Nb2 O4 Sr1 in Pbcm by an optimally tuned hybrid with spin-orbit coupling => calculated energy gap 1.8 eV
Cd4TeSeS2 in I-42m by HSE => calculated energy gap 1.6 eV
As2 Ca4 O9 in P-3c1 by HSE => calculated energy gap 5.2 eV
Co1 Ho1 Si2 in Cmcm by r²SCAN (remark: 4f levels left out) => calculated energy gap 0.0 eV